Simulation summary

## monoclinic Cu₂CdGeTe₂S₂ (space group No. 5)
an optimally tuned hybrid (PBE-based) results
tuned share of exact exchange at short range: 26.6 %
spread of the Wannier function that it's tuned on: 0.72 Å²

## tetragonal Zr₄NbN₄ (space group No. 87)
DFT (r2SCAN) results
net moment: 0.00 μB/atom

## cubic cadmium pyrotantalate (space group No. 227)
r2SCAN with the gap of HSE06, with independent particles results
film's extinction coefficient k at 365 nm: 0.00
film's refractive index n at 365 nm: 2.37

## monoclinic NaYMnWO₆ (space group No. 4)
r2SCAN+U, with HSE06's ε∞ results
static permittivity: 18.3

## orthorhombic MgZnGa₂(211) (space group No. 62)
DFT (r2SCAN) results
work function: 4.11 eV

## orthorhombic HoFe₆Ga₆ (space group No. 71)
r2SCAN+DMFT at 600 K with a fixed double counting results
remark: 4f levels left out
daylight transmittance of a metal's 10 nm film by DMFT: 23 %
paramagnet's gap in DMFT's optics: 0.0 eV
weight of the conductivity under 0.5 eV by DMFT, as a share of the bands': 67 %
absorption coefficient at 5000 nm by DMFT: 25.6 per μm
reflectance at 5000 nm by DMFT: 81 %
solar absorptance of a flat surface by DMFT: 42.1 %

## AgGe3Te4 (space group Pm)
Boltzmann equation in r2SCAN results
share of the lattice thermal conductivity that is tunnelling between modes at 300 K by the Boltzmann equation in r2SCAN: 28.00 %
mean width of the phonons, as a share of their frequency, in r2SCAN at 300 K: 4.9 %

## tetragonal Ba₈AuBi₅(211) (space group No. 82)
r2SCAN+rVV10 results
remark: perhaps lowered by a distortion
surface energy: 0.60 J/m2

## AuInTe2 (space group Ibam)
r2SCAN+rVV10, harmonic results
lowest optical phonon at Γ (negative if imaginary) by r2SCAN: 19 cm⁻¹
highest phonon at Γ without the LO shift by r2SCAN: 194 cm⁻¹
lowest phonon among the waves that double the cell (negative if imaginary) by r2SCAN: -15 cm⁻¹
most imaginary phonon (negative, or 0 if there is none) by r2SCAN: -15 cm⁻¹
top of the phonon spectrum by r2SCAN: 196 cm⁻¹

## tetragonal Li₃AuO₃ (space group No. 136)
DFT (r2SCAN) results
electronic permittivity by r2SCAN: 4.04

## MgHfPd (space group P4/nmm), compare: mixture
RPBE against the same mixture relaxed again results
energy in RPBE above the mixture of its competing phases: -10 meV per atom

## AgHg2BSe4 (space group I-4)
r2SCAN+rVV10 results
density: 7.31 g/cm³
energy above competing phases: 49 meV/atom
cohesive energy: 2.88 eV/atom

## tetragonal Ti₄TaN₅ (space group No. 87)
r2SCAN with the coupling to phonons results
Sommerfeld coefficient γ in r2SCAN: 18.00 mJ/(mol K²)

## monoclinic MnAuSe₄ (space group No. 10)
DFT (r2SCAN) results
density: 6.75 g/cm³
energy above competing phases: 31 meV/atom
cohesive energy: 3.14 eV/atom
states at Fermi level: 0.23 per eV per atom

## orthorhombic MgSiN2 (space group Pna21), temperature: 300
hybrid DFT (HSE06) results
lattice thermal conductivity along c at 300 K by the Boltzmann equation in HSE06: 60.85 W/(m K)
measured: thermal conductivity 21.9 W/(m K) (ceramic)

## GaSiO3 (space group C2/c), temperature: 300
Boltzmann equation in r2SCAN results
mean lattice thermal conductivity in r2SCAN at 300 K: 8.8 W/(m K)
lattice thermal conductivity in its worst direction at 300 K by the Boltzmann equation in r2SCAN: 5.22 W/(m K)
ratio of the best direction's lattice thermal conductivity to the worst's at 300 K by the Boltzmann equation in r2SCAN: 2.74
mean width of the phonons, as a share of their frequency, at 300 K by the Boltzmann equation in r2SCAN: 1.50 %
share of the lattice thermal conductivity that is tunnelling between modes at 300 K by the Boltzmann equation in r2SCAN: 3.00 %

## Fe2Co4GaSi (space group R-3m)
DFT (r2SCAN) results
volume: 11.1 Å³/atom

## tetragonal Ti₂WPd (space group No. 123)
DFT (r2SCAN) results
density: 10.20 g/cm³
energy above competing phases: -2 meV/atom
cohesive energy: 5.71 eV/atom
states at Fermi level: 0.63 per eV per atom

## orthorhombic Rb₂PbO₃ (space group No. 36)
r2SCANh results
static permittivity: 9.4

## diamond-cubic Ge (space group Fd-3m), gap: own, wavelength: 193, period: 100, width: 30, height: 150
Meep, on r2SCAN with the gap of VASP's r2SCAN+rVV10 results
wire-grid extinction ratio at 193 nm: 14.4 dB
wire-grid transmittance at 193 nm: 34 %

## orthorhombic Hf₃Cu₄Si₄ (space group No. 71)
DFT (r2SCAN) results
energy of formation: -0.54 eV/atom

## rhombohedral Y₃VO₆ (space group No. 148)
Meep, on r2SCAN with the gap of HSE06 results
wire-grid extinction ratio at 193 nm: 5.8 dB
wire-grid transmittance at 193 nm: 69 %

## triclinic RaP₈ (space group No. 2)
hybrid DFT (HSE06) results
computed least direct gap: 1.82 eV

## CaCrO4 (space group I41/amd), temperature: 300
Boltzmann equation in the hybrid HSE06 results
mean lattice thermal conductivity at 300 K by the Boltzmann equation in HSE06: 4.69 W/(m K)
lattice thermal conductivity in its worst direction at 300 K by the Boltzmann equation in HSE06: 4.01 W/(m K)
ratio of the best direction's lattice thermal conductivity to the worst's at 300 K by the Boltzmann equation in HSE06: 1.50
mean width of the phonons, as a share of their frequency, at 300 K by the Boltzmann equation in HSE06: 2.92 %
share of the lattice thermal conductivity that is tunnelling between modes at 300 K by the Boltzmann equation in HSE06: 8.10 %